DFT results

AgPd3 (space group Pm-3m) by EAM (force field) → Debye temperature from elastic wave velocities 260.6 K